Calculated properties

BaSrNi2Zn2Si4 [C222]; DFT (PBEsol); density of states within about 0.4 eV of the Fermi energy 0.498 states/eV per atom